Computed values

Compound, System, Theory, Remark, ΔBE(N 1s) relative to N bonded to 2 C and 1 Si in Me2Si(NMe2)2(g) [eV]
amorphous SiO2 surface with OH at an areal density of 4.1 nm⁻², "N atom (in C5H15N2Si; bonded to 2 C and Si; accepting an H bond from O) of the adsorbed product of the step O-H* + SiMe2(NMe2)2 → O-SiMe(NMe2)2* + CH4, adsorption density 0.69 nm⁻²", HSE06 ΔSCF on r2SCAN+rVV10 geometries, "not checked against measurements; one small patch, and a learned potential made the glass; the surface is metastable, as it has a lower form; the product may have lower forms", 0.78